According to PBEsol, Au4 In1 Pd7 (P-43m) (remark: doubtful: the cell and its end members may not have kept one structure) has a formation energy referenced to the Fm-3m phases of AuIn2 and AuPd2 of -115.1 meV per atom.